Computed values

We ran B3LYP-D4/C-PCM with 12 explicit outer waters on the neutral complex [Ce(C2H5O7P2)(OH)(H2O)4] in water (dodecahedral, singlet, ligand bound by 3 phosphoryl O, protonated at alcohol O and phosphoryl O; ligand, in any protonation state: 1-hydroxyethane-1,1-diphosphonate) and found that its mean bond length from Ce to the ligand's phosphoryl O is 2.393 Å, its mean bond length from Ce to hydroxide is 2.157 Å, its mean bond length from Ce to water is 2.503 Å, its number of hydrogen bonds donated to the outer waters is 9 and its number of hydrogen bonds accepted from the outer waters is 9.